Computed values

* In2GaP2As in Cm, neutral P vacancy (site 1 of 4), 36-atom cell: r²SCAN avg. 1NN radial relaxation around the defect (+ outward, − inward) -0.159 angstrom, largest host-atom relaxation distance 0.551 angstrom
* rhombohedral Al2Au4ScMg in R-3m, no. 166, neutral gold-on-scandium antisite defect, 32-atom host supercell: r²SCAN avg. 1NN radial relaxation around the defect (+ outward, − inward) 0.029 angstrom, largest host-atom relaxation distance 0.084 angstrom
* cubic AgKFr2F6 in Fm-3m, no. 225, neutral francium vacancy, 30-atom host supercell: r²SCAN avg. 1NN radial relaxation around the defect (+ outward, − inward) 0.116 angstrom, largest host-atom relaxation distance 0.294 angstrom
* tetragonal NbNaRb2OF5 in I4mm, no. 107, neutral rubidium vacancy, 30-atom host supercell: r²SCAN avg. 1NN radial relaxation around the defect (+ outward, − inward) 0.070 angstrom, largest host-atom relaxation distance 0.119 angstrom
* cubic RuTa15 in Pm-3m, no. 221, neutral ruthenium-on-tantalum antisite defect (site 4 of 4), 32-atom host supercell: r²SCAN avg. 1NN radial relaxation around the defect (+ outward, − inward) -0.018 angstrom, largest host-atom relaxation distance 0.086 angstrom
* tetragonal Au4RhMg2 in I4/mmm, no. 139, neutral rhodium-on-gold antisite defect, 28-atom host supercell: r²SCAN avg. 1NN radial relaxation around the defect (+ outward, − inward) -0.048 angstrom, largest host-atom relaxation distance 0.079 angstrom
* orthorhombic Ga3NP2 in Imm2, no. 44, neutral gallium vacancy (next to 1 N), 30-atom host supercell: r²SCAN (remark: doubtful: the result may have an error that comes from the set-up or the analysis) avg. 1NN radial relaxation around the defect (+ outward, − inward) 0.220 angstrom
* monoclinic ordered Ta0.5Nb0.5As0.5P0.5 in Cc, no. 9, neutral tantalum vacancy (site 2 of 2), 32-atom host supercell: r²SCAN avg. 1NN radial relaxation around the defect (+ outward, − inward) -0.031 angstrom, largest host-atom relaxation distance 0.105 angstrom
* ScInAlN3 in C2/c, neutral N vacancy (site 1 of 2), 36-atom cell: r²SCAN avg. 1NN radial relaxation around the defect (+ outward, − inward) 0.028 angstrom, largest host-atom relaxation distance 0.344 angstrom
* Cd2SnGeAs4 in I-42m, neutral Sn vacancy, 32-atom cell: r²SCAN avg. 1NN radial relaxation around the defect (+ outward, − inward) -0.411 angstrom, largest host-atom relaxation distance 0.453 angstrom
* rhombohedral Fe3Mg2P in R-3m, no. 166, neutral iron vacancy, 24-atom host supercell: r²SCAN (remark: not the ground state) avg. 1NN radial relaxation around the defect (+ outward, − inward) 0.019 angstrom, largest host-atom relaxation distance 0.095 angstrom
* monoclinic ordered GaP0.75As0.25 in Pm, no. 6, neutral phosphorus vacancy (site 4 of 6), 32-atom host supercell: r²SCAN avg. 1NN radial relaxation around the defect (+ outward, − inward) -0.094 angstrom, largest host-atom relaxation distance 0.276 angstrom
* cubic Pt3Mg in Pm-3m, no. 221, neutral magnesium vacancy, 32-atom host supercell: r²SCAN avg. 1NN radial relaxation around the defect (+ outward, − inward) -0.043 angstrom, largest host-atom relaxation distance 0.043 angstrom
* tetragonal GaCuSrN in P4/nmm, no. 129, neutral nitrogen-on-gallium antisite defect, 32-atom host supercell: r²SCAN avg. 1NN radial relaxation around the defect (+ outward, − inward) 0.181 angstrom, largest host-atom relaxation distance 0.181 angstrom
* orthorhombic Ni4PdLa in Cmmm, no. 65, neutral nickel vacancy (8-fold site), 36-atom host supercell: r²SCAN avg. 1NN radial relaxation around the defect (+ outward, − inward) -0.021 angstrom, largest host-atom relaxation distance 0.051 angstrom
* tetragonal AuIr2Ta2 in P4/mbm, no. 127, neutral iridium-on-tantalum antisite defect, 30-atom host supercell: r²SCAN avg. 1NN radial relaxation around the defect (+ outward, − inward) -0.007 angstrom, largest host-atom relaxation distance 0.094 angstrom